Calculated properties

Ta2N in P-31m, B in an interstitial position, another low site, B takes a site of N and pushes that atom out, B next to 6 Ta and 1 N, host N displaced off the lattice sites, 0.13 Å from the nearest ideal N site / RPBE on rescaled r2SCAN geometries (remark: not checked against measurements; the lowest interstitial has a host atom off its site, which may take a high barrier to reach) / site energy relative to the r2SCAN minimum, B surrounded by 6 Ta with displaced host N, ZPE-uncorrected 0.07 eV